Computed values

Task: estimate the r2SCAN meta-GGA result for orthorhombic Cu₄NiO₅ (space group #44).
Answer: largest atom-resolved magnetic moment 1.56 μ_B, volume magnetization μ0M 0.00 T and energy of the lowest non-ferromagnetic order relative to the ferromagnetic state -112 meV per magnetic atom